At the MN12-SX level, Cu4Mg2SiGeSe8 [Amm2] shows a calculated bandgap of 1.3 eV. At the HSE06 level, a (010)-oriented surface of NbCrTe5 [P2_1/m] (film thickness 5.7 Å) shows a calculated bandgap of 0.4 eV. According to HSE06, RbAlS2 [Ama2] has a calculated bandgap of 4.2 eV. At the HISS level, a (11-20)-oriented surface of YInSe2 [R3m] (film thickness 6.1 Å) shows a calculated bandgap of 2.2 eV. According to HSE06, a (11-20)-oriented surface of ordered In0.25Al0.75Sb [R3m] (film thickness 11.1 Å) has a calculated bandgap of 1.1 eV. According to PBEsol, Mg2Ni10As3P [C2] has a calculated bandgap of 0.0 eV. At the HSE06 level, a (100) thin film of IrZn8 (approximately 8 Å thick, {110} in cubic notation, with mercury replacing the outermost zinc) shows a calculated bandgap of 0.0 eV. According to HSE06, a (100)-oriented surface of LaZrSi [P4/nmm] (film thickness 6.4 Å) has a calculated bandgap of 0.0 eV. At the PBEsol level, a (100)-oriented surface of MgPb4Se5 [C2/m] (film thickness 12.2 Å) shows a calculated bandgap of 0.9 eV. At the HSE06 level, a (010)-oriented surface of InGaAl3Sb5 [Imm2] (film thickness 4.4 Å) shows a calculated bandgap of 1.6 eV. At the HSE06 level, a (100) film of Mg4Pt2Ga3 (about 14 Å thick (on the ordered crystal's own axes)) shows a calculated bandgap of 0.0 eV. At the HSE06 level, a (11-20) thin film of BaRhCu2 (approximately 8 Å thick, indexed in the ordered unit cell, with Ag on the outermost Cu sites) shows a calculated bandgap of 0.0 eV. At the PBEsol+DMFT level, a (11-20)-oriented surface of RuCo3 [P-6m2] (film thickness 5.1 Å) shows a calculated bandgap of 0.0 eV. According to HSE06, a (010)-oriented surface of CaNb2O6 (calcium metaniobate) [C2/m] (film thickness 7.6 Å) has a calculated bandgap of 5.3 eV. According to WC, a (100)-oriented surface of AlB2PAs2 [Imm2] (film thickness 3.5 Å) has a calculated bandgap of 1.5 eV. At the HSE06+D3 level, Bi2Se2S [C2/m] shows a calculated bandgap of 0.9 eV. At the HSE06 level, a (100) thin film of BaSr8Ca4 (approximately 7 Å thick, indexed in the ordered unit cell, with Eu on the outermost Ca sites) shows a calculated bandgap of 0.0 eV. At the HSE03 level, Hf2Nb3MoN6 [Amm2] shows a calculated bandgap of 0.0 eV. According to HSE06, a (010) thin film of HfIn2 (thickness of about 14 Å, with substitution of the outermost In by Cd) has a calculated bandgap of 0.0 eV. At the HSE06 level, ordered K2.5Li0.5Sb [R-3m] shows a calculated bandgap of 1.1 eV. At the HSE06 level, a (110)-oriented surface of ordered Nb2W2.5Mo0.5 [P4/mmm] (film thickness 9.0 Å) shows a calculated bandgap of 0.0 eV. According to evGW0@r2SCAN, rosiaite-type calcium metaantimonate has a calculated bandgap of 5.7 eV. When it is measured, the band gap is 3.6 eV (layered structure). At the HSE06 level, a (001)-oriented surface of SrH4N2 [I4_1/amd] (film thickness 13.6 Å) shows a calculated bandgap of 3.4 eV. At the HSE06 level, TiPdAl [P6_3/mmc] shows a calculated bandgap of 0.0 eV.